learned potential, on a structure that it relaxed and DFT didn't gives the (112) surface of LaIrZnSn2 in P4/nmm an E_ads(C) (MLIP relaxation and energy) of 3.12 eV, a CH3 adsorption energy from relaxation with a machine-learned potential of 0.41 eV and an adsorption energy difference E_ads(C) − E_ads(CH3) from MLIP relaxations of 2.71 eV.